| Compound | Symmetry | Theory | Result |
|---|---|---|---|
| radium mercury oxide RaHgO2 | R-3m | r²SCAN+rVV10 | E_form -1.7 eV per atom |
| strontium nickel copper germanide Sr2Ni3CuGe2 | P3m1 | r2SCAN | intensity reflection coefficient at 450 nm 42 %; intensity reflection coefficient at 550 nm 43 %; intensity reflection coefficient at 633 nm 52 %; intensity reflection coefficient at 650 nm 53 % |
| SiP4H8 | P2_1/c | r²SCAN+SOC | SOC-induced valence-band spin splitting 0.00 meV; spin-splitting parameter α of the valence band 0.00 eV Å; spin splitting of the conduction band 0.00 meV; spin-splitting strength α in the conduction band 0.00 eV Å |
| BaCaZnTe3 | Cmcm | HSE06 | calculated direct band gap 2.26 eV; calculated band gap in the presence of spin-orbit coupling 1.73 eV; calculated SOC-corrected minimum direct gap 2.09 eV |